Calculated properties

boron monophosphide (F-43m), decohesion between adjacent (110) planes, both surfaces B–P terminated, initial interplanar distance 1.60 Å at the cleavage plane by r2SCAN => traction (at a rigid opening of 1.4 Å) 21.5 GPa, traction (at a rigid opening of 1.9 Å) 8.38 GPa, traction (at a rigid opening of 2.6 Å) 2.22 GPa, traction (at a rigid opening of 3.6 Å) 0.40 GPa
gaseous Ni(PH3), name: (phosphine)nickel by B2GP-PLYP-D3(BJ)//ωB97X-D3(BJ) (remark: not checked against measurements; the double hybrid and the other functionals disagree) => adiabatic electron affinity (the anion is in loosely held pieces) -0.84 eV
alpha-quartz SiO2 (P3221), C on Si's site next to a vacancy of O, net spin 1 μB at charge -1 and 0 μB at charge -2 by HISS (remark: it has rearranged away from the named sites; such values missed their lab check) => relaxation energy (charge -1, from the geometry of charge -2) 1.39 eV, Huang Rhys factor (charge -1, from the geometry of charge -2) 40, effective phonon energy (charge -1, along the -1/-2 configuration coordinate) 28 meV, relaxation energy (charge -2, from the geometry of charge -1) 1.33 eV, Huang Rhys factor (charge -2, from the geometry of charge -1) 36, effective phonon energy (charge -2, along the -1/-2 configuration coordinate) 30 meV
Si(100)-(2×1) with coadsorbed OH and H (one pair per dimer, all OH along one edge of the dimer row), band of the N-C stretch of CH2 bonded to C and N (mixed with the C-C stretch of CH3 bonded to C; the lower in wavenumber of 2 such; one mode per cell) at the reacting site after the step O-H* + Hf(NEtMe)4 → O-Hf(NEtMe)3* + HNEtMe, 1.2 nm² per periodic cell by r2SCAN+rVV10 (remark: the product may have lower forms) => harmonic wavenumber 882 cm-1, harmonic wavenumber with D in place of H 729 cm-1
one Sn adatom at the triangular-microfaceted B step of the Au(111) surface by transition-state theory on RPBE with r2SCAN+rVV10's prefactor (remark: the same calculation in r2SCAN+rVV10 missed its lab check on barriers) => rate per path of descending the step by a hop (25 °C) 940000 s⁻¹, rate per path of descending the step by a hop (100 °C) 1.7e+07 s⁻¹, rate per path of descending the step by a hop (250 °C) 4.5e+08 s⁻¹, rate per path of descending the step by a hop (400 °C) 2.8e+09 s⁻¹
clean amorphous HfO2 after addition of HBr at 7.5 nm⁻², recoil ejection of HfBr3 from the surface, outward normal recoil of the whole HfBr3 group, 2 Hf-Br and 1 Hf-O bonds to the surface, Hf 1.29 Å below the highest atom, 1.19 nm² cell at 0 K by r2SCAN (remark: a learned potential made the glass) => mean length of its Hf-Br bonds to the surface (before the kick) 2.88 Å, length of its Hf-O bond to the surface (before the kick) 2.08 Å, mean Hf-Br bond length within the group (before the kick) 2.50 Å, total Bader charge of the group (before the kick) 0.58 e, Bader charge of the kicked Hf (before the kick) 2.28 e, mean Bader charge of the Br bonded to it (before the kick) -0.66 e
amorphous oxide of Ga and Zn in the atomic ratio 1:1, Ga atom (bonded to 5 O; 3.31 Å from the defect) at interstitial H (charge -1; as a hydroxyl; nearest metals Zn at 2.3 Å, Zn at 2.5 Å, Zn at 2.6 Å, Zn at 2.6 Å and Ga at 2.8 Å) by r2SCAN (remark: not checked against measurements; a learned potential made the glass; metals trap two of the electrons; without the cell's charged background, about 0.2 eV higher per unit of positive charge; with the core hole its sign may differ) => initial-state Ga 1s binding-energy shift (relative to its element's mean in the defect-free film) 0.11 eV, initial-state Ga 1s binding-energy shift (relative to the same atom without the defect) 0.04 eV
(100)-oriented LiF surface, reaction Li(N2H4)* + F* → Li vacancy + LiF(N2H4)(g) at a top Li atom (originally bonded to 5 F), 1.18 nm² slab cell by rev-vdW-DF2//r2SCAN+rVV10 (remark: not checked against measurements) => desorption energy of the etch product 3.25 eV
antipolar orthorhombic (Pbca) ZrO2 with Sr on 6.25% of the cation sites and compensating vacancies on 3.12% of the O sites, clamped to the polar phase's (001) plane at 0% biaxial strain, in its own lowest orientation, one quasi-random Zr30Sr2O62 cell by r2SCAN+rVV10 (remark: not checked against measurements) => energy relative to the polar Pca21 film -23.0 meV per formula unit
alpha-tin(II) oxide (P4/nmm), point defect K_Sn, charge -1, atom: Sn with 4 O at 2.15 to 2.30 Å, 3.7 Å from the defect by HSE06 ΔSCF on r2SCAN geometries (remark: such values missed their lab check, which had only other elements) => core-level Sn 3d binding-energy shift (relative to the perfect crystal) -0.39 eV
(OH + H)/GaN(10-10) (one Ga-OH bond per top Ga, one N-H bond per top N), Hf atom (in C8H25HfN4; bonded to 4 N, and to 2 O of the surface) of reacted Hf(NMe2)4 (split into C6H18HfN3 (on O) and C2H7N (with H from the slab, with no bond to the surface)), 1.01 nm⁻² coverage by r2SCAN ΔSCF on r2SCAN+rVV10 geometries (remark: not checked against measurements; other products may be lower; less sure for a transition metal in a compound) => core-level Hf 4f7/2 binding-energy shift (relative to Hf bonded to 4 N in gaseous Hf(NMe2)4) -0.45 eV, initial-state part of the Hf 4f7/2 shift (relative to Hf bonded to 4 N in gaseous Hf(NMe2)4) 0.48 eV, final-state (screening) part of the Hf 4f7/2 shift (relative to Hf bonded to 4 N in gaseous Hf(NMe2)4) -0.93 eV
GaMe3 adsorbed on bare 4H-SiC(11-20), coverage 0.93 per nm², reacted: split into GaC2H6 (on C) and CH3 (on Si), 1 Ga-C bond opened by RPBE-D3//r2SCAN+rVV10 (remark: the same calculation in r2SCAN+rVV10 missed its lab check; other products may be lower) => reactive adsorption energy from the gas (negative if exothermic) -2.99 eV
beta-trisilicon tetranitride, point defect Fe_i, lowest-energy configuration for each charge state by HSE06 (remark: the supercell may bias an open shell's anisotropy; not checked against measurements) => lowest principal value of the elastic dipole (positive if it expands the crystal) (charge +2, Fermi level at the valence band top) 1.2 eV, middle principal value of the elastic dipole (positive if it expands the crystal) (charge +2, Fermi level at the valence band top) 3.8 eV, highest principal value of the elastic dipole (positive if it expands the crystal) (charge +2, Fermi level at the valence band top) 5.1 eV
solid Nb(C5H15N2Si)2(NtBu)(NMe2) (C5H15N2Si has SMILES CN(C)[N-][Si](C)(C)C), molecular crystal, sp. gr. P21/c, Z(primitive) = 4, assumed isotypic with the Ta analogue by PBE0-D4//rev-vdW-DF2 (remark: the same calculation in rev-vdW-DF2 missed its lab check on differences between like compounds) => static sublimation energy (no vibrations) 107.0 kJ/mol, sublimation enthalpy at 298 K (estimated as the static energy minus 2RT) 102.1 kJ/mol, D4 dispersion part of the static sublimation energy 124.9 kJ/mol
wurtzite aluminium nitride (P6_3mc), nearest-neighbor Hf_Al–V_Al pair, charge 0, spin 1, about Cs symmetry, nucleus: N with 3 Al at 1.87 to 1.89 Å, with the most spin, mean of 2 alike by HSE06 => principal ¹⁴N hyperfine value (smallest in size) -4.48 MHz, principal ¹⁴N hyperfine value (middle in size) -4.59 MHz, principal ¹⁴N hyperfine value (largest in size) 52.3 MHz, core-polarization part of the isotropic ¹⁴N hyperfine coupling -18.8 MHz
amorphous oxide of In and Ga in the atomic ratio 2:1, Ga atom (bonded to 5 O; 2.85 Å from the defect) at interstitial H (charge -1; as H on metal; nearest metals Ga at 1.7 Å, In at 2.2 Å, In at 2.8 Å, Ga at 2.9 Å and Ga at 3.1 Å) by LAK on r2SCAN geometries (remark: such values missed their lab check; a learned potential made the glass; the structure isn't a minimum in HSE06; usually not the lowest form at this charge) => quadrupole coupling C_Q of ⁷¹Ga 21.0 MHz
m-HfO2 (001) slab in vacuum (P21/c, 6 cation layers), 2×1 cell, bare, 1 Ce_Hf per 53 Å² cell, dopants in the outermost cation layer by one-shot HSE06 on r2SCAN+rVV10 orbitals and geometries (remark: not checked against measurements) => solution energy (taking up fluorite CeO2 and giving off monoclinic HfO2) -0.471 eV per Ce
Hf(cyclo[CCHCHCHCH])Cp adsorbed on Hf/N-terminated HfN(100) by rev-vdW-DF2 => net Bader charge on the adsorbate -0.68 e, work function change on adsorption (one adsorbate per 1.54 nm²) 0.40 eV, highest harmonic wavenumber of the adsorbate 3152 cm-1
hydroxylated bixbyite In2O3(111), with 3.4 bridging OH per nm², C atom (in C6H18N3Ti; bonded to 3 H and N; one of 6 alike) of the adsorbed product of the step O-H* + Ti(NMe2)4 → O-Ti(NMe2)3* + HNMe2, coverage 0.56 per nm² by HSE06 ΔSCF on r2SCAN+rVV10 geometries (remark: its lab check passed, but had no case like this; the product may have lower forms) => core-level C 1s binding energy (from the vacuum level of the adsorbate-free surface, calibrated to one measured line) 289.83 eV
amorphous oxide of Ga and Zn in the atomic ratio 1:2, O atom (bonded to 2 Ga and 1 Zn; 3.68 Å from the defect) at interstitial H (charge -1; as a hydroxyl; nearest metals Zn at 2.4 Å, Ga at 2.6 Å, Zn at 2.6 Å, Ga at 2.6 Å and Zn at 3.0 Å) by r2SCAN (remark: such values missed their lab check; a learned potential made the glass; metals trap two of the electrons, and in HSE06 such forms are almost never as stable as charge +1) => quadrupole coupling C_Q of ¹⁷O -3.93 MHz, field-gradient asymmetry η 0.69
reaction PtF6* → PtF5* + F* on Si-terminated PtSi(011) (axes b < a < c) precovered with 5.1 F per nm², slab cell with a surface area of 1.58 nm² by optB88-vdW//rev-vdW-DF2 (remark: the same calculation in rev-vdW-DF2 missed its lab check on clean surfaces' barriers; the barrier may be too high, as the path starts above the reactants' lowest state; the surface itself rearranges; the layer rearranges into a higher form than its reference, and a lower one may exist; a lower path, on which other bonds change too, may exist; any barrier to entering the layer is left out; further bonds break past the saddle) => energy of the transition state relative to the gas-phase reactant -3.97 eV
clean Ti(0001), C atom (in C6H12NSi2; bonded to 3 H and Si; C-Si 1.87 Å; one of 2 alike) of reacted SiMe3(NHSiMe3) (split into C6H12NSi2 (on Ti) and 7 × H (on Ti)), 0.84 nm⁻² coverage by r2SCAN on r2SCAN+rVV10 geometries (remark: other products may be lower) => Bader charge of C (ground state) -0.75 e
diffusion of the interstitial H in bulk Al3Sc by RPBE+D4 (remark: the same calculation in r2SCAN missed its lab check) => migration barrier 0.20 eV
gas-phase protonolysis TS for SiCl3CH3 + HCl → SiCl4 + CH4, singlet pathway by ωB97X-D3(BJ) => Si-C distance (breaking bond) 2.09 Å, Si-C Mayer bond order (breaking bond) 0.69, H-Cl distance (breaking bond) 1.69 Å, H-Cl Mayer bond order (breaking bond) 0.34, Si-Cl distance (forming bond) 2.45 Å, Si-Cl Mayer bond order (forming bond) 0.63